Calculated properties

[PBEsol] CdSiO3 in C2/m, #12: average distance between Cd and its 4 nearest neighbours = 2.183 Å
[PBEsol] Be6ZnCdO8 in Imm2: average distance between Cd and its 4 nearest neighbours = 2.070 Å
[r²SCAN] Cd2Hg2SeTe3 in Cm: average distance between Cd and its 4 nearest neighbours = 2.799 Å, average distance between Hg and its 4 nearest neighbours = 2.809 Å
[PBE] InCdBa3Sb4 in Cm, #8: average distance between Cd and its 4 nearest neighbours = 3.001 Å, average distance between In and its 4 nearest neighbours = 2.984 Å
[r²SCAN] CdZn3Ge2Si2O12 in P1, #1: average distance between Cd and its 4 nearest neighbours = 2.223 Å
[LDA] Zn2CdMgO4 in Pm, #6: average distance between Cd and its 4 nearest neighbours = 2.150 Å
[PBEsol] Na4ZnCdS4 in I222: average distance between Cd and its 4 nearest neighbours = 2.533 Å
[r²SCAN] Cd3ZnSe2STe in Pm, #6: average distance between Cd and its 4 nearest neighbours = 2.671 Å, average distance between Zn and its 4 nearest neighbours = 2.501 Å
[PBEsol] Cd2Mg2S2TeSe in Pm, #6: average distance between Cd and its 4 nearest neighbours = 2.630 Å, average distance between Mg and its 4 nearest neighbours = 2.565 Å
[PBEsol] CdZn3LaNaP4 in Pm, #6: average distance between Cd and its 4 nearest neighbours = 2.556 Å, average distance between Zn and its 4 nearest neighbours = 2.474 Å
[r²SCAN] CdZn4S4Se in Cm, #8: average distance between Cd and its 4 nearest neighbours = 2.530 Å, average distance between Zn and its 4 nearest neighbours = 2.369 Å
[r²SCAN] HgCdTe2 in Cm, #8: average distance between Cd and its 4 nearest neighbours = 2.841 Å
[PBEsol] Cd4Mg2SeTe5 in Cm, #8: average distance between Cd and its 4 nearest neighbours = 2.785 Å, average distance between Mg and its 4 nearest neighbours = 2.754 Å
[PBEsol] Zn8CdMgSe10 in Pm, #6: average distance between Cd and its 4 nearest neighbours = 2.592 Å, average distance between Mg and its 4 nearest neighbours = 2.525 Å
[LDA] Mg2CdCuZn4O8 in Pm: average distance between Cd and its 4 nearest neighbours = 2.157 Å, average distance between Cu and its 4 nearest neighbours = 1.936 Å
[PBEsol] Cd4MgO5 in Cm, #8: average distance between Cd and its 4 nearest neighbours = 2.195 Å
[LDA] Hg2CdMg2S2Te3 in Cm, #8: average distance between Cd and its 4 nearest neighbours = 2.692 Å, average distance between Mg and its 4 nearest neighbours = 2.633 Å
[PBE] Cd5MgTe5Se in Cm, #8: average distance between Cd and its 4 nearest neighbours = 2.838 Å, average distance between Mg and its 4 nearest neighbours = 2.779 Å
[PBEsol] SnCdO2 in Cm, #8: average distance between Cd and its 4 nearest neighbours = 2.292 Å